Simulation summary

1. Y$_2$Ru$_2$Ga (space group Immm, no. 71): HISS bulk modulus B$_0$ 122 GPa
2. BaSb$_2$Te$_4$ (space group R$\bar{3}$m, no. 166): LDA bulk modulus B$_0$ 47 GPa
3. TiTa$_2$Mo$_3$ (space group P4/mmm, no. 123): PET-OMAD-S (machine-learned potential) bulk modulus B$_0$ 193 GPa
4. ordered Sr$_{0.5}$Ca$_{0.5}$CuGa (space group P$\bar{3}$m1, no. 164): PET-OMAD-S (machine-learned potential) bulk modulus B$_0$ 45 GPa